DFT results

When a rutile cell of 8 TiO<sub>2</sub> formula units with 2 Ti replaced with Al and 1 O atom removed (lowest arrangement found, (101) film at +2% biaxial strain, space group P1) is calculated with r2SCAN+rVV10 (remark: not checked against measurements), the mean bond length of Al is 1.886 Å, the shortest bond of Al is 1.780 Å, the effective coordination number of Al is 5.4, the largest displacement of Al from its ideal site is 0.28 Å, the mean bond length of Ti is 1.932 Å and the shortest bond of Ti is 1.750 Å.